DFT results

compound & space group & case & theory & remark & E_vac − E_VBM [eV] \\
\hline
Sb4SeTe5 & C2/m & (010) slab, 4.2 Å slab & DFT (PBE) & - & 4.96 \\
SnGeO4 & P-421m & (100) surface, 4.6 Å film & PBE+D3(BJ) & - & 8.21 \\
CuPt-ordered Ga2PAs & R3m & (11-20) surface, 11.8 Å film & DFT (PBEsol) & - & 5.09 \\
BiTeCl & P63mc & sheet, 1 layer & PBE+D3(BJ) & doubtful & 5.82 \\
InGaSe2 & R3m & freestanding sheet, thickness of 2 layers & PBE+D3 & doubtful & 5.75 \\
Sb2Te3 & R-3m & sheet, 1 layer & r2SCAN meta-GGA & - & 5.02 \\
wurtzite tin carbide & - & (10-10) slab, slab thickness 15.4 Å, H-passivated & PBE+D3 & - & 4.44 \\
AlBAs2 & R3m & (11-20) slab, 9.3 Å slab & revPBE+D3(BJ) & - & 4.84 \\
zirconium silicate (ZrSiO4) & I-4m2 & (100) slab, 3.7 Å slab & DFT (PBE) & - & 7.31 \\
KNaH2 & P4/mmm & (110) slab, 10.3 Å slab & rSCAN & - & 4.01 \\
brucite H2MgO2 & - & freestanding sheet, layer number N = 1 & r2SCAN+rVV10 & - & 4.80 \\
SrBaH4 & P4/mmm & (101) surface, 7.1 Å film & DFT (PBEsol) & - & 4.19 \\